First-principles data

We ran PW91 on the (010) face of Sc2Se3 in #62 (7.6 Å film) and found that its conduction band minimum below the vacuum level is 4.58 eV. When the (100) face of ordered Ga0.5Al0.5N in #31 (6.3 Å film) is calculated with DFT (LDA), the conduction band minimum below the vacuum level is 3.84 eV. We ran DFT (PBE) on a nanosheet of ordered Bi2Se0.5Te2.5 and found that its conduction band minimum below the vacuum level is 4.44 eV. When a (001) film of AgCl (about 11 Å thick, with Li for the outermost Ag) is calculated with DFT (LDA), the conduction band minimum below the vacuum level is 3.79 eV.